Q: What does r2SCAN+rVV10 give for TiSi2O6 (C2/c)?
A: The atomic volume is 11.5 Å³/atom.